First-principles data

## O vacancy in amorphous In–Ga–Zn–O with a cation ratio In:Ga:Zn of 1:2:1, 32 sampled electron trap sites, EF at the CBM
r2SCAN results
remark: a learned potential made the glass; not checked against measurements
fraction of sites where charge state +2 has the lowest formation energy: 53 %
fraction of sites where charge state 0 has the lowest formation energy: 47 %

## amorphous mixed oxide of indium, gallium and zinc in the atomic proportions 5:1:6, O atom (bonded to 1 In and 3 Zn; 3.00 Å from the defect) at an O vacancy holding one H (charge +1; as H on metal; the missing O was bonded to 1 In and 3 Zn; nearest metals Zn at 1.8 Å, In at 2.1 Å, Zn at 2.4 Å, Zn at 2.4 Å and In at 3.6 Å)
LAK on r2SCAN geometries results
remark: such values missed their lab check; a learned potential made the glass
¹⁷O quadrupolar coupling constant C_Q: 2.51 MHz

## amorphous indium-gallium oxide (1:5 In:Ga), O atom (bonded to 1 In and 2 Ga; to 2 In and 2 Ga without the defect; 2.76 Å from the defect) at interstitial H (charge +1; as a hydroxyl; nearest metals Ga at 2.3 Å, Ga at 2.4 Å, Ga at 2.5 Å, In at 3.1 Å and In at 3.2 Å)
r2SCAN results
remark: not checked against measurements; a learned potential made the glass; without the cell's charged background, about 0.2 eV higher per unit of positive charge; with the core hole its sign may differ
O 1s XPS binding energy shift (initial-state approximation) referenced to the mean of all O sites in the defect-free film: 0.11 eV
initial-state O 1s core-level binding energy shift relative to the same atom in the defect-free structure: 0.08 eV

## gas-phase EI fragmentation pathway CHF2CN + e⁻ → [CHF2]⁺ + CN + 2e⁻, parent molecule: difluoroacetonitrile
B2GP-PLYP-D3(BJ)//ωB97X-D3(BJ) results
remark: this method's mean absolute error is over its lab check's limit
thermodynamic threshold energy at 0 K: 13.61 eV

## Si(100)-(2×1):H with one H per dimer atom, reaction [C4H9O3P]H* + HfCl4 → [C4H9O3P]HfCl3* + HCl at a full inhibitor layer of butylphosphonic acid (bound by BuPO3H2 + H* → PC4H10O3* + H2; 5.1 per nm²), less one molecule per cell,, supercell area of 1.18 nm²
rev-vdW-DF2//r2SCAN+rVV10 results
remark: not checked against measurements; from a constrained structure, not a true saddle; the products lie above the transition state
apparent activation energy relative to the separated reactants: 0.25 eV

## gaseous ClF⁻, doublet, anion of: chlorine monofluoride
ωB97X-D3(BJ) results
Hirshfeld charge of the chlorine atom: -0.52 e
Hirshfeld charge of the fluorine atom: -0.48 e
Hirshfeld spin population on the Cl atom: 0.56
Hirshfeld spin population on the F atom: 0.44

## step H2O* + Cl* → HCl* + OH* on NbSi2(10-12) with Si termination
optB88-vdW//rev-vdW-DF2 results
remark: not checked against measurements
ΔrE for separately adsorbed species: 0.37 eV

## gas-phase oxidative addition RhCp(CO) + CH3OH → RhH(CH3O)Cp(CO)
ωB97X-D3(BJ) results
ΔS of reaction at 1 bar and 298 K: -169.9 J/(mol K)
ZPE correction to ΔH_rxn: 1.5 kJ mol⁻¹

## bare amorphous Al2O3, MoCl5 adsorbed, 1.11 nm² cell
HSE06-D3(BJ)//r2SCAN+rVV10 results
remark: not checked against measurements; one patch of a glass that a learned potential made; the adsorbed molecule has a nearly broken bond
adsorption energy for molecular (undissociated) adsorption, negative if favourable: -3.01 eV

## nickel vacancy defect at the (210)-oriented surface of CsCl-type NiAl terminated by aluminum atoms, most stable bulk-truncated termination
PBEsol results
remark: not checked against measurements
effective formation energy at 300 °C relative to the stoichiometric bulk crystal: 0.50 eV

## the gas-phase reaction CH3CH2OH + Si(O)(OSiH3)2 → Si(OH)(OSiH3)2(OCH2CH3), second reactant: a molecular model of a silanone, which is an Si=O; surface modeled: silica
collision theory for hard spheres 5 Å across results
remark: not checked against measurements; no saddle was found, and the real rate may be far lower
upper limit to log₁₀ k at 100 °C (high-pressure limit, k in cm³ molecule⁻¹ s⁻¹): -9.4
upper limit to log₁₀ k at 200 °C (high-pressure limit, k in cm³ molecule⁻¹ s⁻¹): -9.4
upper limit to log₁₀ k at 300 °C (high-pressure limit, k in cm³ molecule⁻¹ s⁻¹): -9.3
upper limit to log₁₀ k at 400 °C (high-pressure limit, k in cm³ molecule⁻¹ s⁻¹): -9.3

## CH3COOH/AlN(10-10) (clean surface), undissociated, 1.08 molecules/nm²
r2SCAN+rVV10 results
remark: at best metastable, as a reacted form is lower in r2SCAN+rVV10
surface preparation energy (distortion to the adsorption geometry): 0.64 eV
E_def(adsorbate): 2.74 eV
interaction energy of the deformed adsorbate and surface: -5.67 eV
nonlocal correlation contribution to the adsorption energy (dispersion): -0.31 eV